DFT results

## tetragonal Zr2HfC3 (110) (I4/mmm), film thickness 9.3 Å
hybrid DFT (HSE06) results
remark: doubtful: it includes the strain energy of another functional's geometry
surface formation energy: 1.79 J/m2

## tetragonal CuNpPO (P4/nmm)
optPBE-vdW results
remark: doubtful: it includes the strain energy of another functional's geometry
E_f: -1.62 eV atom⁻¹

## trigonal Au2Ca2PSb (P3m1)
DFT-PBEsol results
E_f: -0.82 eV atom⁻¹

## orthorhombic Sc4GeTe3 (Cmmm), Br-on-Te substitution (site 2 of 2), 1-in-12 replacement
DFT-PBEsol results
electronic density of states near the Fermi level (within about 0.4 eV): 0.506 states/eV per atom

## rhombohedral ZnCuBa2 (R3m)
hybrid DFT (HSE06) results
remark: doubtful: it includes the strain energy of another functional's geometry
E_f: -0.12 eV atom⁻¹

## orthorhombic germanous oxide (GeO) (Pmn21), sheet, 2L
r2SCAN+rVV10 results
cleaving energy: 0.45 J/m2

## tetragonal AlMg3Sr4 (P4/mmm), neutral vacancy on the Mg sublattice (8-fold site), 32 atoms per supercell
DFT (r2SCAN) results
electronic density of states near the Fermi level (within about 0.4 eV): 0.737 states/eV per atom

## tetragonal Mo6VNb (P4/mmm), Ti-on-Nb substitution, 1-in-4 replacement
HSE12s results
electronic density of states near the Fermi level (within about 0.4 eV): 0.446 states/eV per atom

## orthorhombic germanium disulphide (GeS2) (Fdd2), (010)-oriented surface, film thickness 9.4 Å
hybrid DFT (HSE06) results
theoretical band-gap energy: 2.62 eV
expt.: bulk GeS2 (amorphous, glass): optical gap 3.2 eV (approximate)

## trigonal HgScCsF6 (P312), neutral interstitial F, 27 atoms per supercell
DFT (r2SCAN) results
total magnetization of the cell: 1 μ_B
largest atomic spin magnetic moment: 0.308 μ_B

## monoclinic Cu2Ag4Fr2TeS3 (Cm)
DFT-PBEsol results
E_f: -0.38 eV atom⁻¹

## tetragonal AgTi3 (100) (P4/nmm), film thickness 8.6 Å
DFT-PBEsol results
electronic density of states near the Fermi level (within about 0.2 eV): 1.176 states/eV per atom

## tetragonal NiPd2 (001) (I4/mmm), film thickness 10.9 Å
DFT (r2SCAN) results
work function: 4.89 eV

## Zr2PtSi2Ge (Pmn21)
r2SCAN+SOC results
electronic density of states near the Fermi level (within about 0.4 eV): 0.330 states/eV per atom

## hexagonal Sn3Pd2 (P63/mmc)
DFT-PBEsol results
electronic density of states near the Fermi level (within about 0.4 eV): 0.340 states/eV per atom

## orthorhombic CdPdCa (Pnma), neutral antisite Ca on the Cd sublattice, 24 atoms per supercell
DFT (r2SCAN) results
mean outward NN displacement Δr around the defect: 0.065 Å
largest displacement of a host atom: 0.110 Å

## tetragonal Al4AuCuSc6 (I4/mmm)
r2SCAN-L results
electronic density of states near the Fermi level (within about 0.4 eV): 0.689 states/eV per atom

## RuRhAlSi (F-43m), (110) surface, 8.3 Å film
HSE12s results
remark: doubtful: it includes the strain energy of another functional's geometry
surface formation energy: 1.85 J/m2

## tetragonal Mo6WNb (P4/mmm), neutral antisite Nb on the W sublattice, pure-element reservoirs, 32-atom supercell
LAK results
remark: doubtful: it includes the strain energy of another functional's geometry
formation energy: -0.12 eV

## Sc5Pd4Zn (P4/mmm)
r2SCAN+SOC results
electronic density of states near the Fermi level (within about 0.4 eV): 0.674 states/eV per atom

## monoclinic In6P2AsSb3 (Pm), neutral antisite Sb on the In sublattice (site 1 of 6), pure-element reservoirs, 24-atom supercell
PET-OMat-S (machine-learned potential) results
formation energy: 1.14 eV

## AlB2-type molybdenum diboride, Cl-on-B substitution, 1-in-16 replacement
WC results
electronic density of states near the Fermi level (within about 0.4 eV): 0.406 states/eV per atom

## LaFeSi2 (Cmcm), (001) surface, 6.0 Å film
HSE12s results
magnetic moment per atom: 0.61 Bohr magnetons per atom

## hexagonal IrZrP (10-10) (P-62m), film thickness 11.0 Å
rev-vdW-DF2 results
work function: 3.50 eV

## tetragonal AlCu2Ni (P4/mmm), Hg-on-Al substitution, 1-in-8 replacement
OFR2 results
remark: doubtful: it includes the strain energy of another functional's geometry
substitution energy E_sub: 1.81 eV

## monoclinic ordered Zr0.5Ti0.5Te2 (P2/m)
DFT (LDA) results
electronic density of states near the Fermi level (within about 0.4 eV): 0.468 states/eV per atom

## ScAgP2Se6, Te substituting for Se in a sheet, 1 in 18
DFT (r2SCAN) results
lattice parameter a: 6.545 Å
height difference Δz between the highest and lowest atoms: 3.776 Å
average distance from the dopant atom to the nearest neighboring atom: 2.433 Å
per-atom area change ΔA/A0: 0.962 %

## monoclinic Pt3HfS2Se6 (Cm), neutral vacancy on the Se sublattice (site 4 of 6), 24 atoms per supercell
HSE06+D3(BJ) results
theoretical electronic gap between occupied and empty levels: 0.171 eV

## Ba4CuAu2Zn (Cm)
DFT-PBEsol results
average distance from Au to its 2 nearest neighbors: 2.867 Å
average distance from Cu to its 2 nearest neighbors: 2.629 Å

## tetragonal RhZr4Ge (100) (I422), film thickness 13.1 Å
rev-vdW-DF2 results
electronic density of states near the Fermi level (within about 0.2 eV): 1.069 states/eV per atom

## tetragonal CoZrHfSi2 (I-4m2)
hybrid DFT (HSE06) results
magnetic moment per atom: 0.35 Bohr magnetons per atom

## monoclinic Mg2Si2P3As (C2), Sb-on-P substitution (site 2 of 2), 1-in-12 replacement
DFT (r2SCAN) results
substitution energy E_sub: 1.15 eV